Computed values

| crystal | space group | functional | result |
|---|---|---|---|
| MnRhGa2 | P4/mmm, No. 123 | DFT (r2SCAN) | electric field gradient (EFG) V_zz at manganese nuclei 1.86 ×10²¹ V/m²; (V_xx − V_yy)/V_zz at the Mn site 0.84; modulus of the manganese nuclear quadrupole coupling e²Qq/h 14.8 MHz; highest nuclear quadrupole resonance frequency of manganese 4.03 MHz; electric field gradient (EFG) V_zz at rhodium nuclei 6.03 ×10²¹ V/m²; (V_xx − V_yy)/V_zz at the Rh site 0.07 |
| MgHfN2 | R-3m, No. 166 | DFT (r2SCAN) | electric field gradient (EFG) V_zz at magnesium nuclei -0.03 ×10²¹ V/m²; (V_xx − V_yy)/V_zz at the Mg site 0.00; modulus of the magnesium nuclear quadrupole coupling e²Qq/h 0.145 MHz; highest nuclear quadrupole resonance frequency of magnesium 0.044 MHz; electric field gradient (EFG) V_zz at hafnium nuclei 5.20 ×10²¹ V/m²; (V_xx − V_yy)/V_zz at the Hf site 0.00 |
| AgW2O2F9 | P2/c, No. 13 | r2SCAN+rVV10 | electric field gradient (EFG) V_zz at silver nuclei -0.97 ×10²¹ V/m²; (V_xx − V_yy)/V_zz at the Ag site 0.03; electric field gradient (EFG) V_zz at tungsten nuclei -2.68 ×10²¹ V/m²; (V_xx − V_yy)/V_zz at the W site 0.67; electric field gradient (EFG) V_zz at oxygen nuclei -5.16 ×10²¹ V/m²; (V_xx − V_yy)/V_zz at the O site 0.04 |
| Eu2NbVO6 | P2_1/c, No. 14 | r2SCAN+U | electric field gradient (EFG) V_zz at europium nuclei -9.15 ×10²¹ V/m²; (V_xx − V_yy)/V_zz at the Eu site 0.33; modulus of the europium nuclear quadrupole coupling e²Qq/h 200 MHz; highest nuclear quadrupole resonance frequency of europium 58.7 MHz; electric field gradient (EFG) V_zz at niobium nuclei -1.63 ×10²¹ V/m²; (V_xx − V_yy)/V_zz at the Nb site 0.28 |
| Ca2RuGa3 | P63/mmc | DFT (r2SCAN) | electric field gradient (EFG) V_zz at calcium nuclei 2.49 ×10²¹ V/m²; (V_xx − V_yy)/V_zz at the Ca site 0.00; modulus of the calcium nuclear quadrupole coupling e²Qq/h 2.45 MHz; highest nuclear quadrupole resonance frequency of calcium 0.526 MHz; electric field gradient (EFG) V_zz at ruthenium nuclei -4.67 ×10²¹ V/m²; (V_xx − V_yy)/V_zz at the Ru site 0.00 |
| Hf2Nb2C3 | C2/m, No. 12 | DFT (r2SCAN) | electric field gradient (EFG) V_zz at hafnium nuclei 13.5 ×10²¹ V/m²; (V_xx − V_yy)/V_zz at the Hf site 0.11; modulus of the hafnium nuclear quadrupole coupling e²Qq/h 1096 MHz; highest nuclear quadrupole resonance frequency of hafnium 235 MHz; electric field gradient (EFG) V_zz at niobium nuclei -10.8 ×10²¹ V/m²; (V_xx − V_yy)/V_zz at the Nb site 0.36 |
| CrFeAs | P-62m | DFT (r2SCAN) | electric field gradient (EFG) V_zz at chromium nuclei 0.75 ×10²¹ V/m²; (V_xx − V_yy)/V_zz at the Cr site 0.65; modulus of the chromium nuclear quadrupole coupling e²Qq/h 2.73 MHz; highest nuclear quadrupole resonance frequency of chromium 1.46 MHz; electric field gradient (EFG) V_zz at iron nuclei 0.66 ×10²¹ V/m²; (V_xx − V_yy)/V_zz at the Fe site 0.71 |
| MoNi15Al4 | P4/mmm, No. 123 | DFT (r2SCAN) | electric field gradient (EFG) V_zz at molybdenum nuclei 3.58 ×10²¹ V/m²; (V_xx − V_yy)/V_zz at the Mo site 0.00; modulus of the molybdenum nuclear quadrupole coupling e²Qq/h 1.90 MHz; highest nuclear quadrupole resonance frequency of molybdenum 0.571 MHz |
| RbTlZrTe3 | P2_1/m, No. 11 | r2SCAN+rVV10 | electric field gradient (EFG) V_zz at zirconium nuclei -2.43 ×10²¹ V/m²; (V_xx − V_yy)/V_zz at the Zr site 0.02; modulus of the zirconium nuclear quadrupole coupling e²Qq/h 10.3 MHz; highest nuclear quadrupole resonance frequency of zirconium 3.10 MHz |
| K2LiIF6 | P-1, No. 2 | DFT (r2SCAN) | electric field gradient (EFG) V_zz at potassium nuclei -2.33 ×10²¹ V/m²; (V_xx − V_yy)/V_zz at the K site 0.61; modulus of the potassium nuclear quadrupole coupling e²Qq/h 3.39 MHz; highest nuclear quadrupole resonance frequency of potassium 1.80 MHz; electric field gradient (EFG) V_zz at lithium nuclei -0.54 ×10²¹ V/m²; (V_xx − V_yy)/V_zz at the Li site 0.34 |
| Mg3ZrPd4 | P4/mmm, No. 123 | DFT (r2SCAN) | electric field gradient (EFG) V_zz at zirconium nuclei -4.19 ×10²¹ V/m²; (V_xx − V_yy)/V_zz at the Zr site 0.00; modulus of the zirconium nuclear quadrupole coupling e²Qq/h 17.8 MHz; highest nuclear quadrupole resonance frequency of zirconium 5.35 MHz |
| HfFe3Ge2 | P63/mmc | DFT (r2SCAN) | electric field gradient (EFG) V_zz at hafnium nuclei -13.1 ×10²¹ V/m²; (V_xx − V_yy)/V_zz at the Hf site 0.00; modulus of the hafnium nuclear quadrupole coupling e²Qq/h 1068 MHz; highest nuclear quadrupole resonance frequency of hafnium 229 MHz; electric field gradient (EFG) V_zz at germanium nuclei 3.86 ×10²¹ V/m²; (V_xx − V_yy)/V_zz at the Ge site 0.00 |
| CaCo2BP | I4mm, No. 107 | DFT (r2SCAN) | electric field gradient (EFG) V_zz at calcium nuclei -1.78 ×10²¹ V/m²; (V_xx − V_yy)/V_zz at the Ca site 0.00; modulus of the calcium nuclear quadrupole coupling e²Qq/h 1.75 MHz; highest nuclear quadrupole resonance frequency of calcium 0.376 MHz; electric field gradient (EFG) V_zz at cobalt nuclei 2.00 ×10²¹ V/m²; (V_xx − V_yy)/V_zz at the Co site 0.08 |
| Pb6O(BO3)3F | Pbcm, No. 57 | DFT (r2SCAN) | electric field gradient (EFG) V_zz at fluorine nuclei -3.83 ×10²¹ V/m²; (V_xx − V_yy)/V_zz at the F site 0.25 |
| KUGeO5 | C2/c, No. 15 | r2SCAN+U | electric field gradient (EFG) V_zz at potassium nuclei 2.99 ×10²¹ V/m²; (V_xx − V_yy)/V_zz at the K site 0.73; modulus of the potassium nuclear quadrupole coupling e²Qq/h 4.35 MHz; highest nuclear quadrupole resonance frequency of potassium 2.36 MHz; electric field gradient (EFG) V_zz at germanium nuclei -1.54 ×10²¹ V/m²; (V_xx − V_yy)/V_zz at the Ge site 0.42 |
| ScZr5C6 | C2/m | DFT (r2SCAN) | electric field gradient (EFG) V_zz at scandium nuclei 0.09 ×10²¹ V/m²; (V_xx − V_yy)/V_zz at the Sc site 0.02; modulus of the scandium nuclear quadrupole coupling e²Qq/h 0.487 MHz; highest nuclear quadrupole resonance frequency of scandium 0.104 MHz |